DFT results

r2SCAN gives cubic ErGa3 [Pm-3m] a density of 8.41 g/cm³, an energy above competing phases of 16 meV/atom and a states at Fermi level of 0.42 per eV per atom.

r2SCAN gives tetragonal N5TiZr4 [I4/m] a density of 6.91 g/cm³, an energy above competing phases of 49 meV/atom, a cohesive energy of 7.04 eV/atom and a states at Fermi level of 0.37 per eV per atom.

r2SCAN predicts that tetragonal Ga2LiSbSn [P-4m2] has a density of 5.28 g/cm³, an energy above competing phases of 44 meV/atom, a cohesive energy of 2.85 eV/atom and a states at Fermi level of 0.01 per eV per atom.

r²SCAN+rVV10 gives MgHg4S5 [I-4m2] a density of 6.57 g/cm³, an energy above competing phases of 50 meV/atom and a cohesive energy of 2.50 eV/atom.

r2SCAN gives tetragonal F2NOTi2 [P4/mmm] a density of 4.24 g/cm³, a cohesive energy of 6.07 eV/atom and a states at Fermi level of 0.259 per eV per atom.

r2SCAN predicts that cubic Mg6N3P [Ia-3] has a density of 2.53 g/cm³, an energy above competing phases of 149 meV/atom and a cohesive energy of 3.56 eV/atom.

r²SCAN+U gives orthorhombic Cl2Ni2O3Se [Pnma] a density of 4.36 g/cm³ and an energy above competing phases of 57 meV/atom.

PBEsol gives Ta5C4SCl [P3m1] a density of 11.67 g/cm³ and a states at Fermi level of 0.22 per eV per atom.